DFT results

| Formula | Symmetry | Case | Method | Remark | Result |
|---|---|---|---|---|---|
| Cd3SeTe2 | C2/c, #15 | - | HSE | - | DOS within ~0.4 eV of EF 0.149 states/eV per atom |
| ScNbSi | P4/nmm | - | HSE03 | - | DOS within ~0.4 eV of EF 0.661 states/eV per atom |
| Ta3Nb2W | Cmmm | - | r2SCAN-L | - | DOS within ~0.4 eV of EF 1.219 states/eV per atom; excess enthalpy over a mechanical mixture of Cmmm Nb5W and Cmmm Ta5W -4.873 meV/atom |
| Al6Cu2Pt3Ru | I4mm, #107 | - | HISS | - | DOS within ~0.4 eV of EF 0.213 states/eV per atom |
| Ta3Te2 | I4/mmm, #139 | - | LDA (VWN) | - | DOS within ~0.4 eV of EF 0.559 states/eV per atom |
| Zn6Au2CuNb3 | Cmmm, #65 | ε_[010] = -1.2%, uniaxial | HISS+SOC | - | DOS within ~0.4 eV of EF 0.301 states/eV per atom; E_strained − E_unstrained 0.735 meV/atom; uniaxial stress σ (positive in tension) -1.086 GPa |
| InZr2 | P63/mmc, #194 | - | DFT-LDA | - | DOS within ~0.4 eV of EF 1.004 states/eV per atom |
| CoTa4Si | I422, #97 | - | HSE | - | DOS within ~0.4 eV of EF 0.639 states/eV per atom; Γ-point frequency of the computational cell's topmost phonon branch 435.1 cm-1; excess enthalpy over a mechanical mixture of I4/mcm Ta2Si and I4/mcm Ta2Co -23.00 meV/atom |
| Co3Fe6SiGe2 | C2/m, #12 | - | GGA-PBEsol | doubtful: it relaxed to a cell whose proportions differ from the given one's by over 8% | DOS within ~0.4 eV of EF 0.973 states/eV per atom; electron spin polarization in an energy window around EF -45.66 %; Γ-point frequency of the computational cell's topmost phonon branch 342.2 cm-1; largest local spin magnetic moment μ_spin 2.218 Bohr magnetons; excess enthalpy over a mechanical mixture of P4/mmm Fe2CoGe and P4/mmm Fe2CoSi 2.192 meV/atom |
| PdNiNb2Hf2 | P4mm, #99 | - | HSE | - | DOS within ~0.4 eV of EF 0.612 states/eV per atom |
| PtPdV4 | P2/m, #10 | - | vdW-DF-cx | - | DOS within ~0.4 eV of EF 1.040 states/eV per atom |
| Pd2Ti2La | Fmmm, #69 | - | GGA-PBEsol | doubtful: it relaxed to a cell whose proportions differ from the given one's by over 8% | DOS within ~0.4 eV of EF 1.063 states/eV per atom; Γ-point frequency of the computational cell's topmost phonon branch 291.3 cm-1 |
| AuSb2 (gold diantimonide) | Pnnm, #58 | - | r2SCAN+SOC | - | DOS within ~0.4 eV of EF 0.410 states/eV per atom |
| Zr3C2P | P63/mmc, #194 | - | DFT-LDA | - | DOS within ~0.4 eV of EF 0.303 states/eV per atom |
| SrCdCu4O6 | Pmm2 | +3.6% biaxial strain in the (001) plane | HSE | - | DOS within ~0.4 eV of EF 0.231 states/eV per atom; E_strained − E_unstrained 23.75 meV/atom; mean in-plane stress σ∥ (positive = tensile) 8.463 GPa |
| GaCu2S3 | Cm, #8 | - | r2SCAN+SOC | - | DOS within ~0.4 eV of EF 0.497 states/eV per atom |